compound & case & functional & remark & result \\
\hline
a free-standing (110) film of 8 cation layers cut from monoclinic (P21/c) HfO2 & with 3 HF taken up on each face per 38 Å² cell & one-shot HSE06 on r²SCAN+rVV10 orbitals and geometries & this method missed its lab check; sensitive to the arrangement of H; the k-mesh can miss a band edge & ionisation energy (from the bulk band edge, mean of both faces) 8.75 eV \\
a free-standing (010) film of 8 cation layers cut from polar orthorhombic (Pca21) ZrO2 & polar axis c, with 2 H2O taken up on each face per 27 Å² cell & one-shot HSE06 on r²SCAN+rVV10 orbitals and geometries & this method missed its lab check; sensitive to the arrangement of H; the k-mesh can miss a band edge & ionisation energy (from the bulk band edge, mean of both faces) 7.94 eV \\
isolated slab with 6 metal-atom layers built from bulk antipolar Pbca Hf0.5Zr0.5O2 in the (010) orientation & indexed with a = 10.0 Å, b = 5.2 Å, c = 5.1 Å, alternating Hf/Zr planes, -3% in-plane biaxial strain, unpassivated & r²SCAN+rVV10 & not checked against measurements; the k-mesh can miss a band edge & ionisation energy (mean of both faces) 7.73 eV; electron affinity (mean of both faces) 3.79 eV; theoretical band gap (counting any surface states) 3.94 eV \\